Simulation summary

formula	space group	case	theory	remark	result
orthorhombic Na₄Si₃Ge	#25	cell parameters taken from Na₄Ga₃Ge	r²SCAN	doubtful: it relaxed to a cell whose proportions differ from the given one's by over 8%	density of states within about 0.2 eV of the Fermi energy 0.432 states/eV per atom
monoclinic Sb₄SSe₅	#12	(001)-plane biaxial strain: -3.6%	GGA-PBEsol	-	density of states within about 0.2 eV of the Fermi energy 0.262 states/eV per atom; total energy per atom referenced to zero strain 15.85 meV/atom; average in-plane normal stress (+ tensile, − compressive) -2.312 GPa
Ir2Ni	P-3m1	+1.5% biaxial strain in the (11-20) plane	vdW-DF2	-	density of states within about 0.2 eV of the Fermi energy 1.350 states/eV per atom; Fermi velocity averaged over the Fermi surface 3.829 10⁵ m/s
tetragonal Re₄Fe₂PtCo₃	#99	-	GGA-PBEsol	doubtful	density of states within about 0.2 eV of the Fermi energy 1.214 states/eV per atom; near-E_F spin polarization 19.80 %; highest spin magnetic moment among all atomic sites 1.998 μB
WTiS2Se2	P-6m2	-2.4% biaxial strain in the (0001) plane	r2SCAN+D3(BJ)	doubtful: the average over energy may be far from the value at the Fermi level itself, and can even change the other way	density of states within about 0.2 eV of the Fermi energy 0.329 states/eV per atom
IrAu7	Fm-3m	-	GGA-PBEsol	-	density of states within about 0.2 eV of the Fermi energy 0.568 states/eV per atom
orthorhombic Ti₃CoPd₂Ge₃	#38	(001)-plane biaxial strain: +0.5%	r²SCAN	-	density of states within about 0.2 eV of the Fermi energy 0.754 states/eV per atom; total energy per atom referenced to zero strain 0.538 meV/atom; average in-plane normal stress (+ tensile, − compressive) 1.260 GPa
tetragonal CrFePt₆	#123	-	LDA (VWN)	-	density of states within about 0.2 eV of the Fermi energy 1.363 states/eV per atom; near-E_F spin polarization 25.98 %; highest spin magnetic moment among all atomic sites 3.264 μB